DFT results

r²SCAN gives Sr6STeSe4 [C2/m, no. 12] a static k value of 10.9. PBEsol gives Zr2HfGeO8 [Cmm2, no. 35] a static k value of 46.3.